With r2SCAN meta-GGA, we obtain for monoclinic La4CoSn (space group C2/m, #12) a magnetization of 0.020 T and a spin polarization at the Fermi level of -4 %.
With HSE06 hybrid DFT, we obtain for orthorhombic GaTeBr (space group Cmc21, #36) a calculated energy gap of 2.92 eV.
Calculations on monoclinic HgTcF6 (space group C2/m, #12) with r²SCAN+rVV10 yield a CB effective mass mn* within the layers of 0.68 m_0, an electron density-of-states effective mass of 0.83 m_0, an electron effective density of states (Nc) at 300 K of 1.9e+19 cm^-3, a ΔE to next CB (same spin) of 0.79 eV, an effective mass of a hole (m*h) of 25 m_0 and an effective hole mass in the layer plane of 18 m_0.
Calculations on triclinic C16H13BrO4 (space group P-1, #2) with r²SCAN+rVV10 shifted to the HSE06 gap yield a photon energy at which the direct absorption coefficient reaches 1 μm⁻¹ of 4.05 eV, a calculated E_onset − Eg of 0.55 eV, a photon energy at which the direct absorption coefficient reaches 10 μm⁻¹ of 4.33 eV, an α_dir(589 nm) of 0.00 per μm and an ideal PCE at 0.5 μm absorber thickness (direct transitions only) of 0.2 %.
With r2SCAN meta-GGA, we obtain for Y3PtZn3Si2 (space group P-62m) a formation energy per atom of -0.83 eV per atom.
With r2SCAN meta-GGA, we obtain for cubic YRh2Sn (space group Fm-3m, #225) an abs(m_spin) on Rh (SOC) of 0.36 μB and a net spin moment with SOC of 0.73 μB per formula unit.
Calculations on zinc-blende MnSe (space group F-43m) with r2SCAN meta-GGA yield a mean Mn spin magnetic moment including the spin polarization it induces of 4.81 μB.
With r²SCAN+U, we obtain for cubic Ba2ZnFeO6 (space group Fm-3m, #225) an imaginary dielectric function ε2 (interband only) at 3 eV of 7.0 and an imaginary dielectric function ε2 (interband only) at 5 eV of 2.3.
With r²SCAN+rVV10, we obtain for Ag3Cd2Cl8 (space group C2/m) an average electron effective mass of 8.80 m_0.
Calculations on monoclinic RhPd2Pt6 (space group C2/m, #12) with r2SCAN meta-GGA yield a second-order elastic constant C44 of 58.8 GPa, a second-order elastic constant C55 of 62.4 GPa, a second-order elastic constant C66 of 93.0 GPa, a second-order elastic constant C15 of -24.6 GPa, a second-order elastic constant C25 of 25.7 GPa and a second-order elastic constant C35 of -5.7 GPa.
With r²SCAN+rVV10, we obtain for trigonal HgSbAs (space group P3m1, #156) a resistivity × MFP, worst axis of 20.5 ×10⁻¹⁶ Ω m².
With r2SCAN meta-GGA, we obtain for Ba3Ga2SnO8 (space group P-3m1) a rigidity modulus of 56.0 GPa, a Young modulus of 143 GPa, a Poisson ratio of 0.27, a density ρ of 6.13 g cm⁻³, a bulk modulus B of 105 GPa and a Ranganathan–Ostoja-Starzewski anisotropy index of 0.60.
Calculations on monoclinic C10H17N5O5 (space group P21, #4) with r²SCAN+rVV10 yield an average electron effective mass of 8.30 m_0.
With r²SCAN+U, we obtain for monoclinic Sr2MnWO6 (space group P21/c, #14) a second-order elastic constant C11 of 227 GPa, a second-order elastic constant C12 of 96.6 GPa, a second-order elastic constant C13 of 109 GPa, a second-order elastic constant C22 of 208 GPa, a second-order elastic constant C23 of 95.6 GPa and a second-order elastic constant C33 of 218 GPa.
With r2SCAN meta-GGA, we obtain for orthorhombic Zr5FePt2 (space group Pbam, #55) a real part of the dielectric function at 633 nm of 1.7 and an imaginary permittivity ε″ at 633 nm of 22.
With r2SCAN meta-GGA, we obtain for La2MgS3 (space group P-3m1) an imaginary dielectric function ε2 (interband only) at 3 eV of 2.7 and an imaginary dielectric function ε2 (interband only) at 5 eV of 5.6.